Computed values

We ran DFT-HSE06 on neutral antisite Ti on the Ta sublattice (TiTa) (site 2 of 3) in Ta2TiC3 (space group Pmmm, no. 47) (48 atoms per supercell, pure elements as reference) (remark: doubtful: it includes the strain energy of another functional's geometry) and found that its E_f is -0.53 eV.
We ran HSE12s on Ti2VO6 (100) (space group Pnnm, no. 58) (slab thickness = 9.3 Å) (remark: doubtful: this k-mesh is coarse for a metal) and found that its ionization energy is 6.94 eV.
We ran MACE-MPA-0 (machine-learned potential) on Cs2TaBr2Cl2I2 (space group Fmmm, no. 69) and found that its frequency of the highest optical mode at Γ in the computed cell is 276.0 cm⁻¹ and its mixing enthalpy with respect to I4/mmm Cs2TaCl4I2 and I4/mmm Cs2TaBr4I2 is -4.017 meV atom⁻¹.
We ran PET-MAD-S 1.6 (machine-learned potential) on the (100) surface of TlCu3S2 (space group C2/m) (13.3 Å film) and found that its surface formation energy is 0.60 J/m2.